Calculated properties

- LaTi2Ga4, (100) film, about 14 Å thick (on the ordered crystal's own axes), with Zn for the outermost Ga: HSE06 work function 4.4 eV
- Heusler InMnNi<sub>2</sub>: PBEsol lattice constant a 5.959 Å, density 9.013 g/cm³, mean distance to the nearest neighbour 2.580 Å, shortest distance between two atoms 2.580 Å; vs observed: a = 6.071 Å (L2_1, X-ray diffraction)